First-principles data

formula & space group & functional & percent change of axes for 1 percent of volume (a) & percent change of axes for 1 percent of volume (b) & percent change of axes for 1 percent of volume (c) \\
\hline
AgTaS3 & Cmcm & r2SCAN meta-GGA & 0.31 & 0.57 & 0.12 \\
B3 Be2 K1 O7 & C2/c & r2SCAN meta-GGA & 0.18 & 0.00 & 0.85 \\